Calculated properties

- W (tungsten) (Im-3m), ruthenium replacing tungsten at the 71-degree mixed (1/2)⟨111⟩ dislocation, b = 1/2⟨111⟩, line direction ⟨111⟩, slip plane (110), defect spacing of 8.2 Å along the line: DFT (PBEsol) (remark: the same calculation in r2SCAN missed its lab check) segregation energy to the dislocation, sign chosen so that positive means attraction 1.10 eV
- Rh (metallic rhodium) (Fm-3m), Ti solute substituting for Rh at the 60° dislocation with Burgers vector 1/2⟨110⟩, b = 1/2⟨110⟩, line direction ⟨110⟩, slip plane (111), defect spacing of 8.0 Å along the line: DFT (PBEsol) (remark: the same calculation in r2SCAN missed its lab check in other metals) segregation energy to the dislocation, sign chosen so that positive means attraction 0.30 eV
- SiC (silicon carbide) (P63mc), Si-site Mo at the Si-core 90° partial (Shockley type, basal plane), 4H polytype, Burgers vector 1/3⟨1-100⟩, line along ⟨11-20⟩, glide plane (0001), core structure: glide set, with the double-period reconstruction, one defect per 12.3 Å of line: r2SCAN meta-GGA (remark: this method missed its lab check in Si) defect–dislocation interaction energy at defect charge q = 0, with attraction counted as positive 1.11 eV, defect–dislocation interaction energy at defect charge q = +1, with attraction counted as positive 1.24 eV
- Al (Fm-3m), Y on Al's site at the 1/2⟨110⟩ edge dislocation, Burgers vector 1/2⟨110⟩, line along ⟨112⟩, glide plane (111), one defect per 9.8 Å of line: r2SCAN on PBEsol geometries (remark: this method missed its lab check) segregation energy to the dislocation, sign chosen so that positive means attraction 1.18 eV
- GaN (gallium(III) nitride) (P63mc), Ga-site Si at an a-type TED, Burgers vector 1/3⟨11-20⟩, line along [0001], glide plane (1-100), core structure: 5/7 ring, one defect per 10.4 Å of line: r2SCAN meta-GGA (remark: this method missed its lab check in Si) binding energy to the dislocation (positive = attractive) at a Fermi level 1.14 eV above the VBM 0.91 eV, binding energy to the dislocation (positive = attractive) at a Fermi level 1.99 eV above the VBM 1.82 eV
- Si (Fd-3m), interstitial Cl at the Lomer edge dislocation, Burgers vector 1/2⟨110⟩, line along ⟨110⟩, glide plane (001), core structure: 5/7 ring, one defect per 15.4 Å of line: r2SCAN meta-GGA (remark: this method missed its lab check; the crystal between the cell's cores is strongly sheared) defect–dislocation interaction energy at defect charge q = +1, with attraction counted as positive 2.63 eV
- GaAs (gallium(III) arsenide) (F-43m), substitutional Mn on the Ga site at the Ga-core 90° Shockley partial, Burgers vector 1/6⟨112⟩, line along ⟨110⟩, glide plane (111), core structure: glide set, with the double-period reconstruction, one defect per 16.0 Å of line: r2SCAN meta-GGA (remark: this method missed its lab check in Si; includes the potential of a charged line, which depends on the cell) binding energy to the dislocation (positive = attractive) at a Fermi level 0.21 eV above the VBM 0.73 eV, binding energy to the dislocation (positive = attractive) at a Fermi level 0.82 eV above the VBM 0.16 eV
- Ir (Fm-3m), P on Ir's site at the 1/2⟨110⟩ 60° dislocation, Burgers vector 1/2⟨110⟩, line along ⟨110⟩, glide plane (111), one defect per 8.1 Å of line: DFT (PBEsol) (remark: the same calculation in r2SCAN missed its lab check in other metals) segregation energy to the dislocation, sign chosen so that positive means attraction 1.33 eV
- Mo (Im-3m), Pt on Mo's site at the 1/2⟨111⟩ screw dislocation, Burgers vector 1/2⟨111⟩, line along ⟨111⟩, one defect per 8.1 Å of line: r2SCAN on PBEsol geometries (remark: this method missed its lab check in other metals) segregation energy to the dislocation, sign chosen so that positive means attraction 1.04 eV
- Ge (germanium) (Fd-3m), Sb_Ge at the 30° Shockley partial, Burgers vector 1/6⟨112⟩, line along ⟨110⟩, glide plane (111), core structure: glide set, with its core atoms paired along the line, one defect per 16.1 Å of line: HSE06 on r2SCAN geometries (remark: the same calculation in r2SCAN missed its lab check in Si; an electronic state is unsure) binding energy to the dislocation (positive = attractive) at a Fermi level 0.11 eV above the VBM 0.17 eV, binding energy to the dislocation (positive = attractive) at a Fermi level 0.61 eV above the VBM 0.17 eV
- Ag (elemental silver) (Fm-3m), Si solute substituting for Ag at the edge dislocation with Burgers vector 1/2⟨110⟩, b = 1/2⟨110⟩, line direction ⟨112⟩, slip plane (111), defect spacing of 9.9 Å along the line: r2SCAN on PBEsol geometries (remark: this method missed its lab check) segregation energy to the dislocation, sign chosen so that positive means attraction 0.24 eV
- Co (P63/mmc), Ta on Co's site at the prismatic ⟨a⟩ edge dislocation, Burgers vector 1/3⟨11-20⟩, line along [0001], glide plane (1-100), one defect per 8.2 Å of line: r2SCAN on RPBE geometries (remark: this method missed its lab check in other metals; this method wrongly puts fcc cobalt below hcp) segregation energy to the dislocation, sign chosen so that positive means attraction 1.31 eV
- InP (F-43m), Be on In's site at the P core of the 30° Shockley partial, Burgers vector 1/6⟨112⟩, line along ⟨110⟩, glide plane (111), core structure: glide set, with its core atoms paired along the line, one defect per 16.7 Å of line: HSE06 on r2SCAN geometries (remark: the same calculation in r2SCAN missed its lab check in Si; includes the potential of a charged line, which depends on the cell) binding energy to the dislocation (positive = attractive) at a Fermi level 0.55 eV above the VBM 0.30 eV, binding energy to the dislocation (positive = attractive) at a Fermi level 1.29 eV above the VBM 0.30 eV
- Cu (copper) (Fm-3m), Y solute substituting for Cu at the 60° dislocation with Burgers vector 1/2⟨110⟩, b = 1/2⟨110⟩, line direction ⟨110⟩, slip plane (111), defect spacing of 7.6 Å along the line: r2SCAN on PBEsol geometries (remark: this method missed its lab check) segregation energy to the dislocation, sign chosen so that positive means attraction 0.87 eV
- Ta (tantalum metal) (Im-3m), interstitial oxygen atom at the 1/2⟨111⟩ screw dislocation, b = 1/2⟨111⟩, ξ ∥ ⟨111⟩, defect repeated periodically every 8.5 Å along the line: RPBE on PBEsol geometries (remark: the same calculation in r2SCAN missed its lab check; may be wrong, to judge by measurements) segregation energy to the dislocation, sign chosen so that positive means attraction 0.28 eV